First-principles data

Within r²SCAN, monoclinic AlLi3TeO6 in C2 is found to have a capacity for Li of the first step of oxidation of 99 mAh/g and a capacity for Li of the first step of reduction of 59 mAh/g.